compound	symmetry	system	theory	outer atoms move out from slab middle (Pt) [Å]
EuPt2	Fd-3m	(111) surface, ending in half a plane of Pt over Eu	r²SCAN	-0.11